Computed values

- gas-phase dissociative ionization e⁻ + ZnEt(OSiMe3) → Zn(OSiMe3) + C2H5⁺ + 2 e⁻: ωB97M-V//ωB97X-D3(BJ) (remark: not checked against measurements) thermochemical threshold energy at 0 K 11.01 eV
- zinc-blende AlAs [#216], C-for-Al substitution (CAl), charge -1, defect conc. 1E20 cm-3, w/o free-carrier scattering: PBEsol (partly with r2SCAN force constants) + T-matrix and Boltzmann transport (remark: the same calculation in r2SCAN missed its lab check on dopants that give free carriers; the defect's scattering is probably a little low; from a small supercell, whose images affect the defect strongly) lattice thermal conductivity at 300 K (free paths limited by boundaries to 20 nm) 6.77 W/(m K), lattice thermal conductivity at 300 K (free paths limited by boundaries to 100 nm) 14.7 W/(m K), lattice thermal conductivity at 300 K (free paths limited by boundaries to 1000 nm) 26.6 W/(m K)